{"compound": "GaAlS3", "space_group": "R3c", "system": "neutral vacant sulfur site, 40-atom cell, from the pure elements", "method": "MACE-MPA-0+D3(BJ) (machine-learned potential)", "formation enthalpy [eV]": 2.60}
{"compound": "Zn3WN4", "space_group": "Pmn21", "method": "r2SCAN", "hole effective mass (harmonic mean over directions) [m_0]": 1.341}
{"compound": "TiNiCd", "space_group": "P-62m", "system": "neutral vacant nickel site (next to 3 Cd, 2 Ni and 6 Ti), 27-atom cell", "method": "PBEsol", "average outward relaxation of the first-neighbor shell around the defect [Å]": 0.045, "maximum host-atom displacement Δr_max [Å]": 0.183}
{"compound": "B1 lanthanum monoselenide", "system": "(110) facet, 12.8 Å film", "method": "MACE-MPA-0 (machine-learned potential)", "specific surface energy [J/m^2]": 0.84}